crystal, symmetry, method, result
Mg3Cu7Zn2, "R-3m, No. 166", r²SCAN, Fermi-level density of states 0.38 per eV per atom
CaZnGa4, "Cmcm, No. 63", r²SCAN, real permittivity ε′ at 633 nm -22; ε″(633 nm) 28
HfTa2B6, "P6/mmm, No. 191", r²SCAN, theoretical energy gap 0.0 eV
TlCoAsCl6, P312, HSE06, magnitude of the largest Co magnetic moment within atomic spheres 2.69 Bohr magnetons